Q: What does DD-RSH-CAM give for Mn_{Si} in Si?
A: The d_min(Mn–Si), q = +1 is 2.52 angstrom, the displacement of Mn from the lattice site in charge state +1 is 0.10 angstrom, the d_min(Mn–Si), q = 0 is 2.48 angstrom, the displacement of Mn from the lattice site in charge state 0 is 0.03 angstrom, the d_min(Mn–Si), q = -1 is 2.45 angstrom and the displacement of Mn from the lattice site in charge state -1 is 0.04 angstrom.

Q: What does DD-RSH-CAM give for interstitial Mn in GeSi3 (P-4m2) (an ordered alloy)?
A: The d_min(Mn–Si), q = +2 is 2.51 angstrom, the d_min(Mn–Si), q = +1 is 2.50 angstrom and the d_min(Mn–Si), q = 0 is 2.49 angstrom.